With rev-vdW-DF2, we obtain for an ordered monolayer of the carboxylic acid C7H6O2 (R-COOH → RCOO* + H*, R = phenyl, H* on a surface anion) on bare tetragonal SrTiO3(001), SrO-ended (grafting density 2.2 molecules/nm², 2 per simulation cell) (remark: this kind of calculation missed its lab check; such changes were mostly too negative) a ΔΦ (vacuum level shift, no band bending) of 1.70 eV.
Calculations on an ordered monolayer of the silanetriol C6H8O3Si (O-H* + R-Si(OH)3 → O-Si(OH)2R* + H2O, R = phenyl) on hydroxylated monoclinic ZrO2(-111), with 4.5 bridging OH per nm² (4.51 molecules per nm², 2 per cell) with optB88-vdW on rev-vdW-DF2 geometries (remark: this kind of calculation missed its lab check; such changes were mostly too negative; the silanes aren't cross-linked; includes a rearrangement of the surface) yield a ΔΦ (vacuum level shift, no band bending) of -0.37 eV.
Calculations on an ordered monolayer of the alkyne C12H5F17 (R-C≡CH → RCC* + ½ H2, R = 1H,1H,2H,2H-perfluorodecyl) on bare Ta(110) surface (grafting density 2.61 molecules/nm², 1 per simulation cell) with optB88-vdW on rev-vdW-DF2 geometries (remark: this kind of calculation missed its lab check; such changes were mostly too negative; noisy by about 0.05 eV) yield a work function change upon coating of -0.05 eV.
Calculations on an ordered monolayer of the phosphonic acid C12H27O3P (R-PO(OH)2 → RPO3H* + H*, R = dodecyl, H* on a surface anion) on bare wurtzite ZnO(10-10) (grafting density 2.98 molecules/nm², 1 per simulation cell) with BEEF-vdW on rev-vdW-DF2 geometries (remark: this kind of calculation missed its lab check; such changes were mostly too negative) yield a ΔΦ (vacuum level shift, no band bending) of -0.50 eV.
Calculations on an ordered monolayer of the phosphonic acid C6H7O3P (R-PO(OH)2 → RPO3* + H2, R = phenyl) on bare Au(111) (3.43 molecules per nm², 1 per cell) with rev-vdW-DF2 (remark: this kind of calculation missed its lab check; such changes were mostly too negative; without the herringbone reconstruction) yield a work function change upon coating of -0.26 eV.
With r2SCAN+rVV10 on rev-vdW-DF2 geometries, we obtain for an ordered monolayer of the amine C8H19N (R-NH2 → RNH2*, R = octyl) on unmodified AlN (10-10) surface (grafting density 2.59 molecules/nm², 2 per simulation cell) (remark: this kind of calculation missed its lab check; such changes were mostly too negative; protons moved, so the layer isn't quite the equation's product) a ΔΦ (vacuum level shift, no band bending) of -0.91 eV.
With rev-vdW-DF2, we obtain for an ordered monolayer of the phosphonic acid C11H23O3P (R-PO(OH)2 → RPO3H* + ½ H2, R = undec-10-enyl) on bare Cu(100) (4.51 molecules per nm², 2 per cell) (remark: this kind of calculation missed its lab check; such changes were mostly too negative) a work function change upon coating of -0.59 eV.
Calculations on an ordered monolayer of the phosphonic acid C12H27O3P (R-PO(OH)2 → RPO3H* + ½ H2, R = dodecyl) on bare Re(0001) surface (grafting density 3.81 molecules/nm², 1 per simulation cell) with r2SCAN+rVV10 on rev-vdW-DF2 geometries (remark: this kind of calculation missed its lab check; such changes were mostly too negative) yield a work function change upon coating of -2.43 eV.
With BEEF-vdW on rev-vdW-DF2 geometries, we obtain for an ordered monolayer of the aminosilane C10H17NSi (O-H* + R-SiMe2(NMe2) → O-SiMe2R* + HNMe2, R = phenyl) on 4H-polytype SiC(0001) with every topmost Si atom bearing one OH (grafting density 2.04 molecules/nm², 1 per simulation cell) (remark: this kind of calculation missed its lab check; on the hexagonally stacked one of this polytype's two terraces; such changes were mostly too negative; the uncoated slab has two close forms, which differ in work function; the reference surface relaxed to a lower form) a ΔΦ (vacuum level shift, no band bending) of -0.35 eV.
Calculations on an ordered monolayer of the thiol C12H23F3S (R-SH → RS* + ½ H2, R = 12,12,12-trifluorododecyl) on bare Ni(111) surface (grafting density 3.21 molecules/nm², 1 per simulation cell) with r2SCAN+rVV10 on rev-vdW-DF2 geometries (remark: this kind of calculation missed its lab check; such changes were mostly too negative) yield a work function change upon coating of -0.94 eV.
Calculations on an ordered monolayer of the phosphonic acid C11H25O4P (R-PO(OH)2 → RPO3H* + ½ H2, R = 11-hydroxyundecyl) on bare Ag(111) surface (grafting density 3.47 molecules/nm², 1 per simulation cell) with rev-vdW-DF2 (remark: this kind of calculation missed its lab check; such changes were mostly too negative) yield a work function change upon coating of -0.09 eV.
Calculations on an ordered monolayer of the thiol C12H23F3S (R-SH → RS* + ½ H2, R = 12,12,12-trifluorododecyl) on unmodified TiN (100) surface (grafting density 4.48 molecules/nm², 2 per simulation cell) with rev-vdW-DF2 (remark: this kind of calculation missed its lab check; such changes were mostly too negative) yield a work function change upon coating of 2.75 eV.